| formula | system | functional | remark | longest Ti–Br bond in the adsorbed species [Å] |
|---|---|---|---|---|
| TiBr<sub>4</sub> on Al-terminated Al<sub>3</sub>Ti(110) with a preadsorbed CH<sub>3</sub>CH(CH<sub>2</sub>)CH<sub>3</sub> density of 3.6 × 10¹⁴ cm⁻² | surface cell area 1.4 nm² | rev-vdW-DF2 | the program warned about an electronic state; an adsorbed state may be short-lived | 2.38 |